DFT results

Co<sub>2</sub>RhSc<sub>3</sub>(101) slab (#123), 8.9 Å thick layer / HSE06 (remark: doubtful: it includes the strain energy of another functional's geometry) / surface energy 2.1 J/m2
TiTa4Mo5 (P4/mmm), (110) surface, 9.0 Å film / r2SCAN+D3(BJ)-ATM (remark: doubtful: it includes the strain energy of another functional's geometry) / surface energy 3.0 J/m2
Sc3Rh2Al (P4/mmm), (101) surface, 12.3 Å film / rev-vdW-DF2 (remark: doubtful: it includes the strain energy of another functional's geometry) / surface energy 2.0 J/m2
BiAs<sub>3</sub>Se<sub>6</sub>(010) slab (#11), 5.7 Å thick layer / PET-OMAD-S (machine-learned potential) / surface energy 0.4 J/m2
InNi<sub>3</sub>(100) slab (#139), 5.7 Å thick layer / PET-OMat-S (machine-learned potential) / surface energy 1.7 J/m2
GaTi<sub>3</sub>(111) slab (#221), 9.2 Å thick layer / WC (remark: doubtful: it includes the strain energy of another functional's geometry) / surface energy 2.1 J/m2
In<sub>2</sub>NaI<sub>3</sub>(001) slab (#71), 14.3 Å thick layer / PBEsol / surface energy 0.1 J/m2
full-Heusler SnNi<sub>2</sub>Hf(110) slab, 11.0 Å thick layer / r2SCAN / surface energy 1.6 J/m2
GaCuPt<sub>2</sub>(100) slab (#139), 9.9 Å thick layer / HISS+SOC (remark: doubtful: it includes the strain energy of another functional's geometry) / surface energy 1.9 J/m2
GaCuV<sub>2</sub>(010) slab (#11), 6.2 Å thick layer / PBEsol / surface energy 2.2 J/m2
BaS<sub>3</sub>(010) slab (#41), 8.6 Å thick layer / PBEsol+D3 / surface energy 0.4 J/m2
Pt<sub>2</sub>ScLaGe<sub>2</sub>(11-20) slab (#164), 8.7 Å thick layer / BEEF-vdW (remark: doubtful: it includes the strain energy of another functional's geometry) / surface energy 1.4 J/m2
Ir<sub>2</sub>LaSrGe<sub>4</sub>(010) slab (#38), 6.6 Å thick layer / HSE06 (remark: doubtful: it includes the strain energy of another functional's geometry) / surface energy 1.2 J/m2
NiCr<sub>4</sub>V<sub>5</sub>(110) slab (#123), 8.2 Å thick layer / HSEsol (remark: doubtful: it includes the strain energy of another functional's geometry) / surface energy 3.3 J/m2
LaK<sub>2</sub>O<sub>6</sub>At(110) slab (#225), 6.1 Å thick layer / r2SCAN / surface energy 0.9 J/m2
YBO<sub>2</sub>Se(100) slab (#36), 11.2 Å thick layer / PBEsol / surface energy 0.4 J/m2
Sn<sub>2</sub>In<sub>3</sub>Mg(010) slab (#65), 21.4 Å thick layer / HSE06 (remark: doubtful: it includes the strain energy of another functional's geometry) / surface energy 0.3 J/m2
Fe(0001) slab (#166), 13.5 Å thick layer / HSE06 (remark: doubtful: it includes the strain energy of another functional's geometry) / surface energy 2.8 J/m2; vs lab value: Fe (phase not stated): mean surface energy = 2.08 J/m² (at melting point)
AgLaBaS<sub>3</sub>(010) slab (#11), 8.5 Å thick layer / HSE06 / surface energy 0.7 J/m2
InKTe<sub>2</sub>(100) slab (#140), 12.8 Å thick layer / r2SCAN+SOC / surface energy 0.2 J/m2
La3Zn2 (I4/mmm), (101) surface, 11.0 Å film / r2SCAN+rVV10 / surface energy 1.1 J/m2
tetragonal Heusler SnRh<sub>2</sub>Fe(100) slab, 6.1 Å thick layer / SOGGA (remark: doubtful: it includes the strain energy of another functional's geometry) / surface energy 2.1 J/m2
Sn<sub>6</sub>Ni<sub>4</sub>Y(001) slab (#121), 4.6 Å thick layer / r2SCAN+rVV10 / surface energy 1.1 J/m2
HgAg<sub>2</sub>I<sub>4</sub>(101) slab (#121), 22.6 Å thick layer / PBEsol / surface energy 0.1 J/m2